DFT results

r²SCAN gives ZnAl₂Se₄ (zinc aluminum selenide) (Fd3̄m, no. 227) a κ_L along a at 300 K (BTE, r2SCAN) of 8.15 W/(m K), a κ_L along b at 300 K (r2SCAN, phonon BTE) of 8.15 W/(m K), a lattice contribution to the c-axis thermal conductivity at 300 K from Boltzmann transport theory at the r2SCAN level of 8.15 W/(m K), a r2SCAN BTE mean free path Λ_50 at 50% thermal conductivity accumulation at 300 K of 77.2 nm, an isotopically pure average lattice thermal conductivity at 300 K (r2SCAN, BTE) of 8.33 W/(m K) and a τ_4ph⁻¹/τ_tot⁻¹ for heat-carrying modes (r2SCAN-BTE, T = 300 K) of 5.2 %.
r²SCAN+rVV10 predicts that Sb1 Te1 Th1 (P4/nmm, no. 129) has an E_f of -1.2 eV per atom.